Computed values

Q: What does HISS give for the (10-10) surface of Y2FeCo3 (space group P63/mmc) (13.2 Å film) (remark: doubtful: the cells may be in different spin or electronic states, so their differences needn't come from the stated change)?
A: The work function is 2.73 eV.

Task: estimate the r2SCAN meta-GGA result for the (100) surface of CsNaTe (space group P4/nmm) (10.5 Å film).
Answer: E_vac − E_VBM 3.70 eV

Q: What does DFT (PBEsol) give for LaCu2GaSn(100) (space group P4/nmm, #129) (6.6 Å thin film) (remark: doubtful: the cells may differ in a second way, such as a distortion that only some of them made, so their differences needn't come from the stated change)?
A: The work function is 3.91 eV.

Q: What does r2SCAN meta-GGA give for Ta5Te4 (space group I4/m, #87) (remark: doubtful: it relaxed to a cell whose proportions differ from the given one's by over 8%)?
A: The volume is 23.6 Å³/atom.

Q: What does DFT-LDA give for the (11-20) surface of Y2ScN3 (space group P-3m1) (10.0 Å film)?
A: The electron affinity is 2.78 eV.

Task: estimate the SG4 result for PtGeSb(010) (space group P21/c, #14) (6.4 Å thin film).
Answer: DOS within ~0.2 eV of EF 0.169 states/eV per atom

Q: What does r2SCAN+D3(BJ)-ATM give for the neutral point defect V_Ba in Ba2PdAu6Si (space group R-3m, #166) (30-atom supercell, elemental reference states)?
A: The E_f is 3.57 eV.

Task: estimate the DFT (PBEsol) result for the point defect N_O in Ba2UNiO6 (space group Fm-3m, #225) (substituted fraction x = 1/18).
Answer: length of lattice vector a 8.227 Å, average bond length at the dopant site (2 nearest neighbors) 1.972 Å and change in average atomic volume -0.859 %

Task: estimate the DFT-LDA result for the neutral point defect V_Sc (site 1 of 2) in MgSc4Cu5 (space group P4/mmm, #123) (40-atom supercell, elemental reference states) (remark: doubtful: it includes the strain energy of another functional's geometry).
Answer: E_f 2.68 eV

Q: What does HSE06 hybrid DFT give for Ca3La2(11-20) (space group R-3m, #166) (5.6 Å thin film)?
A: The work function is 2.78 eV.

Task: estimate the r2SCAN+SOC result for the neutral point defect V_Y (next to 8 Cu and 4 Si) in Y2Cu3Si (space group Fmmm, #69) (periodic cell with 36 atoms).
Answer: DOS within ~0.4 eV of EF 0.536 states/eV per atom

Task: estimate the N12 result for Hf3PtSe8 (space group C2/m, #12).
Answer: effective mass of electrons 0.44 m₀

Task: estimate the DFT (PBEsol) result for the (010) surface of Cd3Se2Te (space group Imm2) (6.6 Å film).
Answer: E_vac − E_VBM 5.28 eV

Q: What does HSE06 hybrid DFT give for the neutral point defect N_i in Mo3MnGa2C2 (space group P3m1, #156) (32-atom supercell, elemental reference states) (remark: doubtful: it includes the strain energy of another functional's geometry)?
A: The E_f is 0.73 eV.

Task: estimate the HSE06 hybrid DFT result for Co5Te6 (space group R-3, #148) (remark: doubtful: a missing or small moment may come from starting with too little spin, or none).
Answer: DOS within ~0.4 eV of EF 0.388 states/eV per atom

Q: What does r2SCAN50 give for the neutral point defect V_Ni (site 3 of 3) in PtNi3O6 (space group R3, #146) (periodic cell with 40 atoms) (remark: doubtful)?
A: The calculated widest gap in the density of states around EF is 2.389 eV, the calculated energy gap between occupied and unoccupied states is 2.389 eV, the net spin magnetic moment per cell is 0.000 μ_B and the largest single-site spin moment (m_max) is 1.827 μ_B.

Q: What does HSE06 hybrid DFT give for the point defect Sb_Cr in Cu3Au-type CrPt3 (substituted fraction x = 1/8)?
A: The DOS within ~0.4 eV of EF is 0.769 states/eV per atom, the spin polarization around the Fermi energy is 33.80 % and the largest single-site spin moment (m_max) is 3.523 μ_B.

Task: estimate the v2-sregTM result for the point defect P_Se (site 4 of 4) in NbMoS2Se2 (space group Pm, #6) (substituted fraction x = 1/8).
Answer: DOS within ~0.4 eV of EF 0.378 states/eV per atom

Q: What does GFN1-xTB (tight binding) give for Ir substituting for Nb (site 2 of 2) in NbSe2 (space group P63/mmc) (1 in 12) (remark: doubtful: it relaxed to a cell whose proportions differ from the given one's by over 8%)?
A: The DOS within ~0.4 eV of EF is 0.896 states/eV per atom.

Task: estimate the r2SCAN meta-GGA result for the neutral point defect H_i in Cu2Ni3Ge2 (space group R-3m, #166) (periodic cell with 28 atoms).
Answer: DOS within ~0.4 eV of EF 0.390 states/eV per atom

Task: estimate the r2SCAN meta-GGA result for the neutral point defect V_S in lanthanum fluoride sulfide (space group P63/mmc, #194) (periodic cell with 24 atoms).
Answer: net spin magnetic moment per cell 0.000 μ_B and largest single-site spin moment (m_max) 0.000 μ_B

Q: What does DFT (PBEsol) give for InAl2GaP2Sb2 (space group P1) (remark: doubtful)?
A: The effective mass of electrons is 0.18 m₀.

Task: estimate the r2SCAN+D3(BJ) result for a sheet of WMo2Se4Te2 (space group Cm) (1 layer).
Answer: effective mass of electrons 0.52 m₀

Q: What does r2SCAN meta-GGA give for N substituting for O (site 1 of 3) in V2O5 (space group Fdd2) (3.33% N)?
A: The net spin magnetic moment per cell is 1 μ_B and the largest single-site spin moment (m_max) is 0.636 μ_B.

Q: What does HISS+SOC give for Cs3GaF6(11-20) (space group R-3, #148) (13.4 Å thin film)?
A: The calculated Eg is 7.90 eV.

Task: estimate the r2SCAN+rVV10 result for CoNi4(001) (space group I4/m, #87) (6.9 Å thin film).
Answer: calculated Eg 0.00 eV

Task: estimate the DFT (PBEsol) result for TiNiCu2(010) (space group P21/m, #11) (7.5 Å thin film).
Answer: E_surf 2.09 J/m^2

Q: What does r2SCAN+rVV10 give for the neutral point defect N_i in TiPd8 (space group I4/mmm, #139) (periodic cell with 27 atoms)?
A: The DOS within ~0.4 eV of EF is 0.844 states/eV per atom.

Q: What does HISS+SOC give for Ca4BiTe2Br(100) (space group I4/mmm, #139) (6.3 Å thin film)?
A: The E_vac − E_VBM is 4.45 eV.

Task: estimate the HSE06 hybrid DFT result for the neutral point defect V_Pt (4-fold site) in Ca2Pt3CuAl4 (space group P-4m2, #115) (30-atom supercell, elemental reference states) (remark: doubtful: it includes the strain energy of another functional's geometry).
Answer: E_f 2.54 eV

Task: estimate the HSE06 hybrid DFT result for Cu2AlTeSe2(100) (space group Cmc21, #36) (17.7 Å thin film).
Answer: calculated Eg 0.00 eV

Q: What does WC give for the neutral point defect F_i in NaFeAlH6 (space group P312, #149) (periodic cell with 72 atoms)?
A: The net spin magnetic moment per cell is 1 μ_B.